Compound & Symmetry & System & Method & Remark & Result & experimental value \\
\hline
ordered Hf₀.₅Zr₀.₅Ag & P4mm & Nb_{Zr} center, 25% Nb doping & DFT-r2SCAN & - & a-axis lattice constant 3.434 Å; lattice parameter c 6.565 Å; avg. dopant–NN distance (14 neighbors) 3.142 Å; change in cell volume per atom -1.550 % & - \\
Ga₂Sr₅Sb & Fmmm & - & DFT-r2SCAN & - & a-axis lattice constant 12.01 Å; b 12.01 Å; lattice parameter c 15.59 Å & - \\
Al₅NiFe₄ & P4/mmm & - & DFT-PBEsol & - & a-axis lattice constant 2.856 Å; lattice parameter c 14.14 Å & - \\
MoV₃Ta₂ & R3̄m & Nb_{V} center, 1/12 substitution & DFT-r2SCAN & - & a-axis lattice constant 5.118 Å; lattice parameter c 12.41 Å; avg. dopant–NN distance (6 neighbors) 2.597 Å; change in cell volume per atom 1.480 % & - \\
Zn₄Pt₂Ba & P4₂/mnm & - & DFT-r2SCAN & - & a-axis lattice constant 7.940 Å; lattice parameter c 4.103 Å & - \\
As₂SSe₂ & C2/m & Sb_{As} center (6-fold site), 1/12 substitution & r2SCAN+D3(BJ) & - & a-axis lattice constant 13.79 Å; b 3.688 Å; lattice parameter c 9.545 Å; avg. dopant–NN distance (6 neighbors) 2.773 Å; change in cell volume per atom 1.849 % & - \\
GaRh₅Mg₂B₂ & P4/mbm & Sn_{Ga} center, 1/4 substitution & DFT-r2SCAN & - & a-axis lattice constant 9.393 Å; lattice parameter c 2.919 Å; avg. dopant–NN distance (8 neighbors) 2.635 Å; change in cell volume per atom 1.563 % & - \\
Y₂MgS₄ & Cmc2₁ & - & DFT-PBEsol & - & a-axis lattice constant 3.749 Å; b 12.35 Å; lattice parameter c 12.71 Å & - \\
Pb3Sn2S2Se3 & R3m & - & DFT-HSE06 & - & a-axis lattice constant 4.263 Å; lattice parameter c 52.21 Å; mass density 7.032 g/cm³; ⟨dNN⟩ 2.983 Å; smallest interatomic separation 2.954 Å & - \\
ordered Mg₀.₅Cd₀.₅S & Pmmn & - & DFT-HSE06 & - & a-axis lattice constant 3.770 Å; b 5.325 Å; lattice parameter c 7.564 Å; mass density 4.392 g/cm³; ⟨dNN⟩ 2.623 Å; smallest interatomic separation 2.597 Å & - \\
NaInSe2 & R-3m & Pb substituting for In, 1 in 7 & DFT-r2SCAN & - & a-axis lattice constant 4.024 Å; lattice parameter c 20.90 Å; avg. dopant–NN distance (6 neighbors) 2.919 Å; change in cell volume per atom 1.668 % & - \\
Cr₇Mo₆ & R3̄m & - & DFT-r2SCAN & - & a-axis lattice constant 4.804 Å; lattice parameter c 26.28 Å & - \\
Zn₅Au₂Ir & C2/m & - & DFT-r2SCAN & - & a-axis lattice constant 5.681 Å; b 5.681 Å; lattice parameter c 7.799 Å & - \\
AlRuZr₄C₂ & P6̄m2 & - & DFT-r2SCAN & - & a-axis lattice constant 3.281 Å; lattice parameter c 14.12 Å & - \\
CuO & P4₂/mmc & - & DFT-r2SCAN & - & a-axis lattice constant 2.894 Å; lattice parameter c 5.125 Å; mass density 6.155 g/cm³; ⟨dNN⟩ 1.933 Å; mean Cu–neighbor distance (4 nearest neighbors) 1.933 Å & CuO (tenorite, C2/c): density 6450 kg/m³ \\
Na2CdMnCl6 & R3 & - & DFT-r2SCAN & - & a-axis lattice constant 6.757 Å; lattice parameter c 17.85 Å & - \\
Ga₃P₂As & Pmn2₁ & Si_{As} center, 1/4 substitution & DFT-r2SCAN & - & a-axis lattice constant 3.883 Å; b 11.71 Å; lattice parameter c 5.540 Å; avg. dopant–NN distance (4 neighbors) 2.382 Å; change in cell volume per atom -0.275 % & - \\
PbTlI₃ & Cmcm & Ga_{Pb} center, 1/6 substitution & DFT-r2SCAN & - & a-axis lattice constant 4.630 Å; b 15.20 Å; lattice parameter c 11.78 Å; avg. dopant–NN distance (6 neighbors) 3.028 Å; change in cell volume per atom -2.271 % & - \\
ZnAu₇ & Fm3̄m & Ag_{Zn} center, 1/4 substitution & DFT-r2SCAN & - & a-axis lattice constant 8.203 Å; avg. dopant–NN distance (12 neighbors) 2.935 Å; change in cell volume per atom 0.589 % & - \\
Ba2IrPt3Ge4 & P-4m2 & - & DFT-r2SCAN & - & a-axis lattice constant 4.434 Å; lattice parameter c 10.51 Å & - \\
Co9AgCu2 & C2/m & Pt substituting for Cu, 1 in 8 & DFT-r2SCAN & - & a-axis lattice constant 5.115 Å; b 5.118 Å; lattice parameter c 10.98 Å; avg. dopant–NN distance (12 neighbors) 2.573 Å; change in cell volume per atom 0.414 % & - \\
Bi2Si3O9 & P63/m & - & DFT-HSE06 & - & a-axis lattice constant 6.870 Å; lattice parameter c 9.618 Å & - \\
BiIn₂SbTe₄ & P2/m & Se_{Te} center (next to 2 Bi, 3 In and 1 Sb), 1/16 substitution & DFT-r2SCAN & doubtful: the cells may differ in a second way, such as a distortion that only some of them made, so their differences needn't come from the stated change & a-axis lattice constant 7.857 Å; b 4.495 Å; lattice parameter c 7.876 Å; avg. dopant–NN distance (6 neighbors) 3.128 Å; change in cell volume per atom -0.580 % & - \\
K₂RbTeH & P4/mmm & Se_{Te} center, 1/8 substitution & DFT-r2SCAN & doubtful: the cells may differ in a second way, such as a distortion that only some of them made, so their differences needn't come from the stated change & a-axis lattice constant 5.390 Å; lattice parameter c 5.521 Å; change in cell volume per atom -0.312 % & - \\